{"formula": "Y2S2Se", "sg": "C2", "xc": "DFT (r2SCAN)", "CBM effective mass [m₀]": 0.48}
{"formula": "Br", "sg": "C2/m", "xc": "r2SCAN-L", "remark": "doubtful", "CBM effective mass [m₀]": 0.42}
{"formula": "BeCuGaS3", "sg": "Cc", "xc": "DFT (r2SCAN)", "CBM effective mass [m₀]": 0.28}
{"formula": "CdGa4S7", "sg": "C2/c", "xc": "DFT (PBEsol)", "CBM effective mass [m₀]": 0.17}